Simulation summary

the aqueous conversion of [Cr(HO2)3(H2O)3] (octahedral, quartet, ligand bound by 3 O, protonated at O ×3) to [Cr(HO2)3(H2O)2] (octahedral, quartet, ligand bound by 3 O and 1 OH, protonated at O ×2 and coordinated O), balanced by liquid water; ligand, in any protonation state: peroxide
functional: PBE0-D3(BJ)/SMD//B3LYP-D4 with no outer waters
remark: not checked against measurements
standard Gibbs energy difference (products − reactants) at 25 °C: 16.1 kJ/mol

4H-SiC (P63mc) with Ga on 2.78% of the Si sites (1.3×10²¹ cm⁻³), periodic array of neutral dopants, site beside 4 C (hexagonal), at the undoped r2SCAN lattice, site symmetry 3m, no spin-orbit coupling
functional: r2SCAN
remark: not checked against measurements; another form is close in energy, and other methods may prefer it
doping-induced valence band edge shift (aligned at the host cores): 0.157 eV
Bloch character retained by the valence band edge: 80 %
Ga contribution to the valence band maximum: 5.7 %
change in CBM energy due to doping, with the host atom cores as reference: 0.096 eV
unfolded weight at the conduction band edge Ec: 98 %
Ga character at the bottom of the conduction band: 0.9 %

zinc blende GaP (#216), F replacing P, neutral, F relaxed off-center, resembling a vacancy-interstitial pair
functional: HSE06 (partly with r2SCAN force constants) + T-matrix and Boltzmann transport
remark: the same calculation in r2SCAN missed its lab check
concentration of defects at which the phonon thermal conductivity at 300 K falls by 10%: 1.4e+18 cm^-3
concentration of defects at which the phonon thermal conductivity at 300 K falls by 50%: 2.3e+19 cm^-3

the gas-phase dissociative ionization e⁻ + BMe2(OH2) → BMe(OH2) + CH3⁺ + 2 e⁻
functional: B2GP-PLYP-D3(BJ)//ωB97X-D3(BJ)
remark: not checked against measurements; a ligand is only loosely held, with no true bond
minimum energy thermochemically required for the reaction at 0 K: 12.96 eV

bilayer of a-HfO2 on top of a-In2O3, added N atom (bonded to 1 H at 1.02 Å, 2 In at 2.07 to 2.10 Å and 1 Hf at 2.25 Å; 0.7 Å into the amorphous In2O3 from the interface) at an O vacancy with added NH (charge 0; 1.0 Å into the amorphous In2O3 from the interface) in a stack
functional: HSE06
remark: one small model of the interface
ground-state intrinsic atomic orbital charge q_IAO of N: -0.91 e

Ni3Sn-type LaAl3 (P63/mmc), r2SCAN structure
functional: PBEsol + Boltzmann transport with a constant relaxation time
remark: the same calculation in r2SCAN missed its lab check on Hall coefficients for a constant mean free path; the mean Hall coefficient's sign depends on the scattering that is assumed; so anisotropic that a polycrystal's value can lie far from the mean
ordinary RH at 295 K (H ∥ a, low-field limit, negative if electron-like): 5.10 ×10⁻¹⁰ m³/C
normal Hall coefficient at 295 K in a weak magnetic field parallel to c (negative for n-type conduction): 2.10 ×10⁻¹⁰ m³/C
ordinary Hall coefficient R0 in the weak-field limit at 295 K, averaged over directions (negative for electron-like carriers): 4.10 ×10⁻¹⁰ m³/C

pair of neutral Te and Lu atoms in vacuum, lowest electronic state found, relative to the separated-atom limit
functional: scalar-relativistic r2SCAN
remark: not checked against measurements
pair interaction energy at an interatomic distance of 0.4 Å: 8121.7 eV
pair interaction energy at an interatomic distance of 0.45 Å: 5578.9 eV
pair interaction energy at an interatomic distance of 0.5 Å: 3951.4 eV
pair interaction energy at an interatomic distance of 0.6 Å: 2139.5 eV
pair interaction energy at an interatomic distance of 0.7 Å: 1221.4 eV
pair interaction energy at an interatomic distance of 0.8 Å: 718.6 eV

elementary step AlH(CH3)2Br* → AlH(CH3)2* + Br* on the Al-terminated (110) surface of γ-TiAl
functional: harmonic transition-state theory on RPBE//rev-vdW-DF2
remark: a bond is so stretched that an adsorbate may be little more than its pieces; the barrier may be far too high, as the path may not begin at the reactant's lowest pose; an earlier saddle may be higher
200 °C forward rate constant, log10(k/s⁻¹): 8.8
300 °C forward rate constant, log10(k/s⁻¹): 9.6
400 °C forward rate constant, log10(k/s⁻¹): 10.1

CH2CCH2* → CH2CCH* + H* on Al/Rh-terminated RhAl(110)
functional: harmonic transition-state theory on r2SCAN+rVV10//rev-vdW-DF2
remark: the same calculation in rev-vdW-DF2 missed its lab check on barriers
200 °C forward rate constant, log10(k/s⁻¹): 6.8
300 °C forward rate constant, log10(k/s⁻¹): 8.0
400 °C forward rate constant, log10(k/s⁻¹): 8.8
log10 of the reverse rate coefficient in s⁻¹ per surface site at 300 °C, for unit coverages of the reacting species: 2.7
log10 of the reactive sticking coefficient at 300 °C: 0.0

2H-MoS2, complex of Ti replacing Mo and C replacing S, 2H polytype, at the measured lattice, charge -1, Cs symmetry, local vibrational mode: the highest of 3
functional: HSE06
harm. freq.: 655 1/cm

vacancy-compensated, anion-doped Pca2₁ ZrO2 with N on 3.12% of anion sites and 1.56% of O sites empty, Zr32O61N2 supercell, cell shape and volume relaxed to zero stress
functional: r2SCAN+rVV10
remark: not checked against measurements
one third of the trace of the optical dielectric tensor: 5.14

gaseous BiMe2(SiH3)
functional: PBE0-D3(BJ)
magnitude of the dipole moment: 1.01 D
E_HOMO: -6.68 eV
calculated HOMO/LUMO gap, ΔEH-L: 6.18 eV
zero-point energy (ZPE): 252.3 kJ/mol
S⦵(298 K): 397 J/(mol K)
harmonic wavenumber of the strongest infrared band: 850 1/cm

inverse perovskite CInSc3, r2SCAN-optimized geometry
functional: PBEsol + Boltzmann transport with a constant mean free path
remark: the same calculation in r2SCAN missed its lab check; its Fermi surface is small, so slight doping could change this greatly
nH(295 K) from the magnitude of the mean Hall coefficient: 0.0469 ×10²² cm⁻³
μ_Hall/ℓ (T = 295 K, MFP ℓ in nm): 5.33 cm² V⁻¹ s⁻¹

reaction Mo(N(CH3)2)4(g) + 4 (CH3)2NNH2(g) → Mo(s) + 4 CH3NCH2(g) + 8 HCN(g) + 14 H2(g)
functional: r2SCAN+rVV10//rev-vdW-DF2
remark: this method missed its lab check, putting depositions too far uphill
electronic energy change of the reaction, ΔE: 17.40 eV
reaction Gibbs energy at 200 °C with all gaseous species at partial pressures of 1 bar: -0.36 eV
reaction Gibbs energy at 300 °C with all gaseous species at partial pressures of 1 bar: -3.29 eV
reaction Gibbs energy at 400 °C with all gaseous species at partial pressures of 1 bar: -6.25 eV

diamond cubic Si (Fd-3m), Al on Si's site next to interstitial Cr, charge 0, spin 5/2, about C3v symmetry, nucleus: Si with 4 Si at 2.32 to 2.41 Å and 1 Cr at 2.50 Å, 2.5 Å from the atom with the most spin, mean of 3 alike
functional: DD-PBE0 on HSE06 geometries
spin-up minus spin-down electron count in the atom's Voronoi cell: 0.100 electrons

gas-phase ion-pair formation e⁻ + RhMe(CO)3 → RhMe(CO)2⁻ + CO⁺ + e⁻
functional: CCSD(T)//ωB97X-D3(BJ)
remark: not checked against measurements
minimum energy thermochemically required for the reaction at 0 K: 14.06 eV

amorphous InGaZnO4 (cooled at 270 K/ps), O atom (bonded to 2 Ga and 2 Zn at 1.85 to 2.08 Å), defect-free, quenched sample 8
functional: r2SCAN with semicore states
remark: such values missed their lab check; a learned potential made the glass
¹⁷O C_Q: -2.95 MHz

pair of neutral Ga and Bi atoms in vacuum, lowest unrestricted SCF solution located
functional: scalar-relativistic PBE0
remark: unlike r2SCAN's
difference between the numbers of majority- and minority-spin electrons at 0.4 Å: 2
difference between the numbers of majority- and minority-spin electrons at 0.45 Å: 2
difference between the numbers of majority- and minority-spin electrons at 0.5 Å: 2

gaseous (benzene)(1,3-cyclohexadiene)ruthenium (Ru(C6H6)(chd)), C atom (bonded to 2 H and 2 C; one of 2 alike), isolated molecule
functional: r2SCAN+rVV10
smallest bond length d(C–H): 1.09 Å
largest bonded C–H distance: 1.10 Å
shortest C–C bond length: 1.52 Å
longest C-C bond distance: 1.53 Å

the reaction W(CH3)2* → W(CH2)(CH3)* + H* on Si-terminated tetragonal WSi2(112)
functional: harmonic transition-state theory on rev-vdW-DF2
remark: this method missed its lab check on barriers; the barrier may be too low, as DFT didn't follow the whole path
200 °C forward rate constant, log10(k/s⁻¹): 7.1
300 °C forward rate constant, log10(k/s⁻¹): 8.2
400 °C forward rate constant, log10(k/s⁻¹): 8.9
log10 of the reverse rate coefficient in s⁻¹ per surface site at 300 °C, for unit coverages of the reacting species: 4.5

gaseous AlHEt2, name: diethylhydridoaluminium
functional: PBE0-D3(BJ)//ωB97X-D3(BJ)
remark: not checked against measurements; the ion is at best metastable
adiabatic EA: 0.20 eV
anion vertical detachment energy: 0.87 eV

amorphous In-Ga-Zn-O (In:Ga:Zn = 4:2:3), O atom (bonded to 1 In, 1 Ga and 1 Zn; 3.05 Å from the defect) at an O vacancy holding one H (charge -1; as H on metal; the missing O was bonded to 2 In and 2 Zn; nearest metals Zn at 1.8 Å, Zn at 1.9 Å, In at 2.1 Å, In at 2.5 Å and Zn at 3.6 Å)
functional: LAK on r2SCAN geometries
remark: such values missed their lab check; a learned potential made the glass; it may ionize in a larger cell; metals trap two of the electrons, and in HSE06 such forms are almost never as stable as charge +1
¹⁷O C_Q: 4.10 MHz

CuAl2 (I4/mcm), Cl trapped at a vacancy of Al, Cl next to 4 Al and 2 Cu, including the vacancy's formation, Cl taken from Cl2 gas, removed Al referred to the pure element
functional: RPBE on rescaled r2SCAN geometries
remark: not checked against measurements
solution energy without ZPE correction: 1.23 eV
solution energy with zero-point vibrational energy (ZPVE) evaluated at the r2SCAN level: 1.25 eV

gas-phase reaction PH2Cl → PH2 + Cl
functional: PBE0-D3(BJ)
d(P-Cl) to the leaving ligand in the reactant: 2.064 Å
Wiberg-Mayer bond order to the leaving group (total): 0.93
relaxed force constant of the bond that breaks: 263 N/m
Bader fragment charge of the leaving ligand before dissociation: -0.59 e
bond snapping energy (electronic, unrelaxed fragments): 337 kJ/mol

bare wz-ZnO(10-10), etch step *OH + *OH → *O + H2O(g) (H2O forming from OH and a neighbouring OH; once the site has reacted with 2 HCl), 1.34 nm² slab cell
functional: r2SCAN+rVV10
oxygen-hydrogen distance in the transition-state geometry, for the bond that forms: 1.18 Å
O-H separation at the saddle point (bond broken in the reaction): 1.32 Å
length of the shortest of 3 scissile O-Zn bonds in the transition-state geometry: 2.08 Å
O–Zn separation at the saddle point (longest of 3 bonds broken in the reaction): 3.04 Å
lower bound on ν‡, the imaginary frequency at the saddle point: 983 1/cm

substitutional CH on the S site in freestanding single-layer 1T-SnS2
functional: rev-vdW-DF2
remark: one charge is never the lowest in HSE06 (negative U); such values missed their lab check
trap level Et − Ev (+1/0): 0.85 eV
donor ionization energy (+1/0): 0.64 eV
(+1/0) charge transition level relative to the vacuum level: -6.10 eV
acceptor ionization energy (0/−1): 0.60 eV
trap depth Ec − Et (0/−1): 0.89 eV
(0/-1) charge transition level relative to the vacuum level: -6.35 eV

CrO2Cl2 + HCOOH → CrO2(HCOO)Cl + HCl (gas-phase protonolysis)
functional: ωB97M-V//ωB97X-D3(BJ)
remark: this method missed its lab check on activation energies
enthalpy of the singlet transition state relative to the separated reactants at 298 K: 58.3 kJ/mol

amorphous ternary oxide containing indium and gallium in a mole ratio of 3 to 1, O atom (bonded to 1 In and 2 Ga at 1.84 to 2.16 Å), defect-free, melt-quenched sample 2
functional: r2SCAN with semicore states
remark: such values missed their lab check; a learned potential made the glass
¹⁷O C_Q: 5.34 MHz

monoclinic ZrO2(-111) hydroxylated to 4.5 bridged OH groups/nm², surface O atom (bonded to H and 2 Zr; donating an H bond to O; 0.3 Å below the adsorbate-free surface's top heavy atom) beside intact adsorbed HCOOH, surface coverage 0.75 nm⁻²
functional: PBEsol ΔSCF on r2SCAN+rVV10 geometries
remark: its lab check passed, but had no case like this; at best metastable, as a reacted form is lower; a bond of the surface opens
O 1s XPS peak position on a binding-energy scale zeroed at the adsorbate-free surface's vacuum level and calibrated with one measured line: 535.44 eV
O 1s binding energy shift relative to the substrate peak: 0.61 eV

amorphous In-Ga-Zn-O (In:Ga:Zn = 1:1:4), Zn atom (with a share of the trapped electrons; neighbours O at 2.04, 2.07 and 2.11 Å; nearest metal Zn at 2.67 Å; 1.57 Å from the defect) at an O vacancy holding one H (charge -1; as H on metal; the missing O was bonded to 1 Ga and 2 Zn; nearest metals Zn at 1.6 Å, Zn at 1.7 Å, Zn at 2.1 Å, Zn at 2.2 Å and Zn at 3.3 Å)
functional: r2SCAN
remark: such values missed their lab check; a learned potential made the glass; it may ionize in a larger cell; metals trap two of the electrons, and in HSE06 such forms are almost never as stable as charge +1; includes a lasting rearrangement of the glass
C_Q (e²qQ/h) of ⁶⁷Zn: -11.5 MHz
asymmetry parameter η of the electric field gradient tensor: 0.81

B–O bond scission in aqueous B(OH)2-OB(OH)2, a molecular model of B2O3, by H2O with the aid of H3PO4, microsolvated by 3 extra waters, 1 mol/L etchant, associative route
functional: ωB97M-V/C-PCM//B3LYP-D4
remark: this method missed its lab check
Gibbs energy change ΔG for forming the prereaction complex from the separated reactants at 25 °C: 18.5 kJ/mol
Gibbs free energy change at 25 °C from the separated reactants to transition state 1 (B-O bond-forming step): 41.7 kJ/mol
Gibbs free energy of the intermediate (adduct) relative to the separated reactants at 25 °C: 33.8 kJ/mol
ΔG(separated reactants → TS2) for B–O bond cleavage with 2 transfers of H at 25 °C: 39.9 kJ/mol
product-complex free energy at 25 °C, referenced to the free reactants: 8.1 kJ/mol

pair of neutral Mn and Rh atoms in vacuum, lowest electronic state found, relative to the separated-atom limit
functional: scalar-relativistic MP2
remark: not checked against measurements; less sure, as one determinant describes the pair poorly; far from CCSD(T), as second order isn't enough
pair interaction energy at an interatomic distance of 1.5 Å: 3.259 eV